Crystal	Space group	System	Method	Remark	Substitution energy [eV]
Hf2Nb2In intermetallic	I4/mmm, no. 139	Zn replacing In, 1/5 substitution	r2SCAN+SOC	doubtful: it includes the strain energy of another functional's geometry	0.26